DFT-r2SCAN run on In2GaAl3As6 (space group P3m1), Sn_In (site 2 of 2), site fraction 1/8 (remark: doubtful) finished: ΔE_sub = 1.32 eV
DFT-HSE06 run on Sc2FePt (space group Fm-3m), neutral Pt-on-Fe antisite, 32-atom cell (remark: doubtful: the cells may be in different spin or electronic states, so their differences needn't come from the stated change) finished: density of states N(E) averaged over approximately E_F ± 0.4 eV = 0.454 states/eV per atom, total spin magnetic moment of the cell = 3.709 Bohr magnetons
r²SCAN+rVV10 run on chalcopyrite AgInS2 (space group I-42d), Rh_In, site fraction 1/8 (remark: doubtful: the moment doesn't fit the electron count, so bands are partly filled on this k-mesh) finished: total spin magnetic moment of the cell = 0.815 Bohr magnetons, maximum local spin moment = 0.453 Bohr magnetons
CAM-B3LYP run on SrBi2O6 (space group P-31m), Ti_Bi, site fraction 1/6 finished: total spin magnetic moment of the cell = 1 Bohr magnetons, maximum local spin moment = 0.179 Bohr magnetons
DFT-r2SCAN run on LaAlGeO5 (space group C2/c), neutral Ge vacancy, 48-atom cell, from the pure elements finished: formation enthalpy = 7.41 eV
PBEsol+DMFT run on cubic perovskite KVF3, Ba_K, site fraction 1/8 (remark: not the ground state; doubtful: the result may have an error that comes from the set-up or the analysis) finished: largest local d moment surviving at long times in the paramagnet = 2.978 Bohr magnetons, largest unscreened (instantaneous) d-shell local moment = 3.000 Bohr magnetons
DFT-PBEsol run on Zr6AlCrO2 (space group Amm2) finished: v_L (polycrystal) = 6.265 km s⁻¹, transverse elastic wave velocity in the polycrystal = 3.545 km s⁻¹, Debye temperature from elastic constants = 462.0 K
DFT-r2SCAN run on ordered BeSn0.5Si0.5Sb1.5As0.5 (space group P1) finished: electron effective mass = 0.26 mₑ
HSE06+D3(BJ) run on BiBr (space group P-1), Ge substituting for Bi (site 3 of 4), 1 in 16 (remark: doubtful: the moment doesn't fit the electron count, so bands are partly filled on this k-mesh) finished: calculated highest occupied to lowest unoccupied eigenvalue gap = 0.000 eV, total spin magnetic moment of the cell = 0.500 Bohr magnetons, maximum local spin moment = 0.159 Bohr magnetons
PET-OMAD-S (machine-learned potential) run on V2In (space group I4/mmm) (remark: without LO-TO splitting) finished: maximum zone-center phonon frequency (no LO-TO splitting) = 277 cm⁻¹
DFT-r2SCAN run on Y3PS2 (space group P-3m1) finished: atomic volume = 21.7 Å3/atom
PET-OMAD-S (machine-learned potential) run on Ag3Cu7 (space group Pmmm) finished: heat of formation = 0.04 eV per atom
DFT-PBEsol run on ordered YSc2.5In0.5N4 (space group C2/m), Lu_Y, site fraction 1/6 finished: calculated largest energy gap near the Fermi level = 0.335 eV, calculated highest occupied to lowest unoccupied eigenvalue gap = 0.335 eV
DFT-HSE06 run on Co4ZnGa3 (space group P4/mmm), (110) surface, 4.0 Å film (remark: doubtful: it includes the strain energy of another functional's geometry) finished: specific surface energy = 0.63 J/m²
DFT-PBEsol run on Cs2ThH2S4 (space group P-1) finished: atomic volume = 27.6 Å3/atom
DFT-HSE06 run on Ag2CuZn3(010) surface (space group Cmmm), 6.3 Å slab (remark: doubtful: it includes the strain energy of another functional's geometry) finished: specific surface energy = 1.08 J/m²